DFT results

At the r2SCAN meta-GGA level, Ca4ScZn5 (space group P4/mmm, No. 123) shows a spectral position of the reflectivity minimum of 610 nm and a reflectance at the dip minimum of 43 %. According to r2SCAN+U+rVV10, Cl6HgK2Mn (space group P-1, No. 2) has an effective electron mass at 20° to the b* axis of 0.46 mₑ, an electron effective mass along a direction 9° from [101] of 0.52 mₑ and an electron effective mass along a direction 19° from [1−1−1] of 0.56 mₑ. According to r2SCAN with spin–orbit coupling, C16H14Cl2N4OZn (space group P-1) has a spin-orbit-induced spin splitting in the valence band of 0.00 meV, a VB spin-splitting coefficient α of 0.00 eV Å, a spin-orbit-induced spin splitting in the conduction band of 0.00 meV and a conduction-band spin-splitting coefficient α of 0.00 eV Å. According to r2SCAN meta-GGA, La5S8Y3 (space group R-3m, No. 166) has an ε1 at 633 nm of -4.1 and an imaginary part of the dielectric constant at a wavelength of 633 nm of 2.3. At the r2SCAN meta-GGA level, FeMo3 (space group Cmmm, No. 65) shows a Mo 4d orbital occupancy per atom of 5.2, an occupied Mo 4d band center relative to the Fermi level of -2.91 eV, a Fe 3d orbital occupancy per atom of 6.6 and an occupied Fe 3d band center relative to the Fermi level of -2.81 eV. According to r2SCAN+rVV10, Ag2BiCl5 (space group C2/c, No. 15) has a mh* along [101] of 1.2 mₑ, a b-axis hole effective mass of 2.4 mₑ and a hole mass along an axis tilted 16° from [10−1] of 3.2 mₑ. At the r2SCAN+rVV10 level, C25H30Ag2B2F8N10O2 (space group P1, No. 1) shows an O–H nearest-neighbor distance of 0.97 Å, a C–H nearest-neighbor distance of 1.07 Å, a C–N nearest-neighbor distance of 1.15 Å, a distance between nearest nitrogen atoms of 1.34 Å, a B–F nearest-neighbor distance of 1.40 Å and an Ag–N nearest-neighbor distance of 2.16 Å. According to r2SCAN meta-GGA, O6SrTeTi (space group P312, No. 149) has a size of the Ti NMR quadrupolar coupling CQ of 9.93 MHz, a highest-frequency Ti NQR line of 2.13 MHz, an EFG Vzz (Te) of 0.70 ×10²¹ V/m², a (Vxx − Vyy)/Vzz at the Te site of 0.00, an EFG Vzz (O) of 9.07 ×10²¹ V/m² and a (Vxx − Vyy)/Vzz at the O site of 0.20.